{"formula": "In₅O₁₂Sc₃", "sg": "Ia-3d", "xc": "r2SCAN", "magnetization M [μB/atom]": 0.00}
{"formula": "Bi₁₄O₂₄W", "sg": "P1", "xc": "r2SCANh", "εs": 22.7}
{"formula": "CN₃Nb₄", "sg": "R-3m", "case": "gap: HSE06, wavelength: 248, period: 100, width: 30, height: 100", "xc": "r2SCAN, with independent particles", "index of refraction of the film at 248 nm": 2.69, "film extinction coefficient at 248 nm": 1.64}
{"formula": "AlFeO₆Te", "sg": "P-31c", "xc": "r2SCAN+U", "computed minimum vertical gap between the valence and conduction bands [eV]": 2.40, "computed electronic band gap Eg with SOC included [eV]": 2.40}
{"formula": "Hf2N2S", "sg": "Immm", "xc": "r2SCAN+rVV10", "lattice contribution to the thermal conductivity along a at 300 K (Boltzmann transport, r2SCAN functional) [W m-1 K-1]": 19.36, "phonon thermal conductivity along b at 300 K from r²SCAN Boltzmann transport calculations [W m-1 K-1]": 17.91, "c-axis lattice thermal conductivity at 300 K from the Boltzmann transport equation with r2SCAN [W m-1 K-1]": 8.11, "phonon mean-free-path at a normalised accumulated thermal conductivity of 0.5 at 300 K (Peierls–Boltzmann equation, r²SCAN) [nm]": 63.5, "isotope-pure κph at T = 300 K, averaged over directions (BTE, r2SCAN) [W m-1 K-1]": 15.22, "r2SCAN BTE 4ph share of heat-carrying phonon scattering at T = 300 K [%]": 13.0}
{"formula": "ceria (CeO2)", "sg": "Fm-3m", "case": "temperature: 300", "xc": "HSE06", "HSE06 κph(300 K) along the crystallographic c axis from the Peierls–Boltzmann equation [W m-1 K-1]": 13.36, "experiment": "thermal conductivity 12.1 W/(m K) (typical insulator ceramic)"}
{"formula": "BaBiCeO₆Sr", "sg": "P-1", "xc": "the Bethe-Salpeter equation for an X-ray absorption spectrum (on r2SCAN's bands)", "remark": "at one of O's 6 sites", "BSE-calculated cross-section σ at the first peak of the oxygen K-edge NEXAFS spectrum [Mb]": 1.53}
{"formula": "FeZn₃", "sg": "Pm-3m", "xc": "r2SCAN", "modulus of rigidity [GPa]": 58, "elastic modulus (E) [GPa]": 149}